{"compound": "a single Ru adatom at an A step (with a square microfacet), with Ti in every third site of its edge, of Ru(0001)", "method": "PBEsol", "remark": "the adatom is metastable, as it's lower once it enters or rearranges the surface; the added element's arrangement is assumed", "distance to the nearest Ru atom (at the step's foot) [Å]": 2.46, "Bader charge (at the step's foot) [e]": -0.05, "magnitude of its Hirshfeld spin moment (at the step's foot) [μB]": 0.00}